Na₃Ta₂BiO₉ (space group P3̄m1); DFT (PBEsol); ΔEf: -2.1 eV per atom
TaSnSSe₃ (space group P3m1); optB88-vdW; ΔEf: -0.5 eV per atom
CdZnTe₂ (space group Cm); mBEEF (remark: doubtful: it includes the strain energy of another functional's geometry); ΔEf: -0.5 eV per atom
Sc2S3 (space group P21/m); vdW-DF2; ΔEf: -2.1 eV per atom [experiment: Sc2S3 (Fddd): formation enthalpy = -1171.5 kJ/mol (298 K)]
TaNbNi₆ (space group Cmmm); DFT-LDA; ΔEf: -0.4 eV per atom
CsRbCl2 (space group P4/mmm); DFT (PBEsol); ΔEf: -2.0 eV per atom
TiRu2IrAl2 (space group Cmmm); HSE06 hybrid DFT; ΔEf: -1.1 eV per atom
PtNiSi (space group P3m1); DFT (PBEsol); ΔEf: -0.6 eV per atom
Nb₆PtAg (space group Pm3̄); PET-OMAD-S (machine-learned potential); ΔEf: -0.1 eV per atom
Sr₂MgCrO₆ (space group I4/m); RPA@r2SCAN (remark: doubtful: it includes the strain energy of another functional's geometry); ΔEf: -2.6 eV per atom
WTi3N4 (space group Pmm2); HSE06 hybrid DFT (remark: doubtful: it includes the strain energy of another functional's geometry); ΔEf: -1.3 eV per atom
SrPt₄Ag (space group F4̄3m); HSE06 hybrid DFT (remark: doubtful: it includes the strain energy of another functional's geometry); ΔEf: -0.6 eV per atom
Pb₂ZrTiO₆ (space group Pm); DFT (PBEsol); ΔEf: -2.4 eV per atom
Sn₇Si₃ (space group R3m); DFT-LDA; ΔEf: 0.1 eV per atom
TiNb₄AlC₂ (space group P6̄m2); TM; ΔEf: -0.5 eV per atom
TaSiC₂ (space group P6₃mc); r2SCAN meta-GGA; ΔEf: 0.0 eV per atom
ScTiCu₄SiAl (space group P4/mmm); PET-OMAD-S (machine-learned potential); ΔEf: -0.3 eV per atom
SrCaN₁₂ (space group F222); HSE06 hybrid DFT; ΔEf: -0.1 eV per atom
LuY₃Ag₂ (space group P4/mmm); rev-vdW-DF2 (remark: doubtful: it includes the strain energy of another functional's geometry); ΔEf: -0.2 eV per atom
VO2 (space group P63mc); r2SCAN+D3(BJ); ΔEf: -2.4 eV per atom [experiment: V2O4 (monoclinic distorted rutile, P21/c): formation enthalpy = -341.2 kcal/mol, or -2.466 eV/atom (298.15 K)]
BeCdHg₃S₅ (space group R3m); SevenNet-l3i5+D3(BJ) (machine-learned potential); ΔEf: -0.4 eV per atom
Sc3Rh2In3 (space group P-62m); MS2; ΔEf: -0.7 eV per atom
Ti₃B₄ (space group Immm); r2SCAN meta-GGA; ΔEf: -1.0 eV per atom
IrRuGe₄ (space group P4/mmm); DFT (PBEsol); ΔEf: -0.1 eV per atom